Calculated properties

1. wurtzite gallium monoarsenide [P63mc]: PBEsol energy difference ΔE with respect to the zincblende phase 10.91 meV/atom
2. GeSi [P-3m1]: CHGNet 0.3.0 (machine-learned potential) energy difference ΔE with respect to the zincblende phase 11.52 meV/atom